bare Cu(111) versus 4H-SiC(0001), with one H on each top Si atom, initial uptake of HfCl4 with no inhibitor, precursor at 10 Pa by transition-state theory on rev-vdW-DF2//r2SCAN+rVV10 (no better than guessing on published processes) (remark: this method missed its lab check on sticking probabilities; first steps on ideal surfaces, not a film's selectivity; the limits are for a further step that takes 1 s or no time; this approach missed its lab check on selectivity) => lower limit of log10 of the uptake rate on Cu(111) over that on H-terminated SiC (150 °C) 11.7, lower limit of log10 of the uptake rate on Cu(111) over that on H-terminated SiC (250 °C) 7.3, lower limit of log10 of the uptake rate on Cu(111) over that on H-terminated SiC (350 °C) 4.2, upper limit of log10 of the uptake rate on Cu(111) over that on H-terminated SiC (150 °C) 34.1, upper limit of log10 of the uptake rate on Cu(111) over that on H-terminated SiC (250 °C) 28.4, upper limit of log10 of the uptake rate on Cu(111) over that on H-terminated SiC (350 °C) 24.5